CsAl6O2N5(001) (I-42m) by r2SCAN+rVV10 => ionization potential 1.30 eV
Li5IrPt4In6 (F-43m) by r2SCAN+rVV10 => volume 16.5 Å³ per atom
Ba7PbCu4Ir4O24 (P2) by r2SCAN+U => density 8.06 g/cm³, energy above competing phases 27 meV/atom
Ca2HgGa (Fm-3m), (331) surface by DFT (r2SCAN) => adsorption energy of whole NH3 in r2SCAN -0.84 eV
BaYAgSeS2 (P21/m) by DFT (r2SCAN) => bulk modulus 50 GPa
Mg8TiHg7 (I4/mmm) by DFT (r2SCAN) => shear modulus 25 GPa, Young's modulus 65 GPa
Ca2La4CoGe5 (P21/m) by DFT (r2SCAN) => energy of formation -0.71 eV per atom
LaAlTeO6 (P-31c) by r2SCAN+rVV10 => electrons' distance to the next band at their edge 0.34 eV, holes' least distance to the next band, among the states near their edge 0.00 eV, hole mass in the lightest direction 3.92 mₑ, hole mass in the heaviest direction 4.10 mₑ, distance from the holes' edge to the other spin's 0.00 eV, holes' distance to the next band at their edge 0.19 eV